DFT results

When Ru on Ti's site in tetragonal SrTiO3 (I4/mcm) (charge +2, spin 1, about C1 symmetry) is calculated with HSE06 hybrid DFT (remark: some of the distortion may be the host's own), the net unpaired spin on all oxygen atoms combined is 0.69 electrons, the net unpaired spin on all ruthenium atoms combined is 1.30 electrons, the net unpaired spin on all strontium atoms combined is 0.01 electrons and the net unpaired spin on all titanium atoms combined is 0.00 electrons.